| formula | symmetry | case | method | remark | result | observed |
|---|---|---|---|---|---|---|
| ordered GaP<sub>0.4</sub>As<sub>0.6</sub> | Imm2 | (100)-oriented surface, slab thickness = 7.9 Å | HSE06@PBE | doubtful: the k-points may have missed a band edge, or a crossing of bands | CBM depth below vacuum 3.73 eV | - |
| ordered Sn<sub>0.25</sub>Si<sub>0.625</sub>Ge<sub>0.125</sub> | P3m1 | - | LAK | - | average DOS within approximately ±0.4 eV of the Fermi level 0.031 states/eV per atom | - |
| LiNiP<sub>2</sub>O<sub>7</sub> | C2 | neutral O vacancy defect (Vac<sub>O</sub>) (site 2 of 4), vs. pure elements, 33 atoms/cell | DFT (PBEsol) | - | ΔE<sub>f</sub> 1.34 eV | - |
| FeB-type titanium monosilicide | - | (001)-oriented surface, slab thickness = 10.0 Å | DFT (PBE) | - | average nearest-neighbor distance ⟨d<sub>NN</sub>⟩ 2.468 Å; geometric slab thickness excluding atomic radii 9.193 Å; minimum nearest-neighbour distance 2.381 Å | - |
| β-Ga2O3 | C2/m | (100) surface, 17.9 Å film | PBE0@PBE | - | calculated direct band gap 4.713 eV | bulk Ga2O3 (β, C2/m): smallest direct gap = 4.9 eV (ARPES) |
| Ti<sub>4</sub>Ru<sub>2</sub>C<sub>3</sub>N<sub>3</sub> | Pm | - | DFT (PBE) | - | calculated E<sub>gap</sub> 0.00 eV | - |
| CoNiIn2 | P4/mmm | - | PET-OMat-S (machine-learned potential) | - | volume 15.5 Å3/atom | - |
| ordered Hf<sub>0.5</sub>Zr<sub>0.5</sub>C | R-3m | neutral Zr-on-Hf antisite defect (Zr<sub>Hf</sub>), vs. pure elements, 28 atoms/cell | DFT (PBEsol) | - | ΔE<sub>f</sub> 0.17 eV | - |